Computed values

## trigonal Nb4V2Mo3 in P-3m1, No. 164
TM results
density of states within about 0.2 eV of the Fermi level: 1.073 states/eV per atom

## tetragonal IrCo in I41/amd, No. 141, (001)-oriented surface, film thickness 3.7 Å
rVV10 results
density of states within about 0.2 eV of the Fermi level: 1.840 states/eV per atom
spin polarisation near the Fermi level: -22.75 %
largest spin moment on one atom: 1.072 μB

## Au2GeSb in R-3m, (11-20) surface, 5.9 Å film
LDA results
density of states within about 0.2 eV of the Fermi level: 0.573 states/eV per atom

## cubic V3Ir in Fm-3m, No. 225
HSE06 results
density of states within about 0.2 eV of the Fermi level: 0.284 states/eV per atom
mean Fermi velocity: 3.260 10⁵ m/s

## tetragonal RbK2PtO4 in I-4m2, No. 119
PBEsol results
density of states within about 0.2 eV of the Fermi level: 1.480 states/eV per atom
shear modulus (Hill average): 19.66 GPa
Young's modulus (Hill average): 50.23 GPa
elastic constant C11: 94.50 GPa
elastic constant C12: 40.07 GPa
elastic constant C13: 18.14 GPa

## hexagonal Pd3In in P63/mmc, No. 194
r2SCAN+rVV10 results
density of states within about 0.2 eV of the Fermi level: 0.688 states/eV per atom

## rhombohedral AuCu2Sn4 in R-3m, No. 166
r2SCAN+D3(BJ) results
density of states within about 0.2 eV of the Fermi level: 0.372 states/eV per atom

## monoclinic Ag3Cd2BiO6 in C2/m, No. 12, (010)-oriented surface, film thickness 15.2 Å
PBEsol results
density of states within about 0.2 eV of the Fermi level: 0.224 states/eV per atom

## orthorhombic CaPdNiAl5 in Imm2, No. 44, (100)-oriented surface, film thickness 9.8 Å
HSE06 results
density of states within about 0.2 eV of the Fermi level: 0.402 states/eV per atom

## rhombohedral Rh in R-3m, No. 166, (0001)-oriented surface, film thickness 6.5 Å
HSE06 results
density of states within about 0.2 eV of the Fermi level: 0.808 states/eV per atom

## YPt2Sn in P63/mmc, (10-10) surface, 3.9 Å film
SOGGA results
density of states within about 0.2 eV of the Fermi level: 0.741 states/eV per atom

## orthorhombic URuB4 in Cmmm, No. 65, (010)-oriented surface, film thickness 4.7 Å
PBEsol results
density of states within about 0.2 eV of the Fermi level: 0.983 states/eV per atom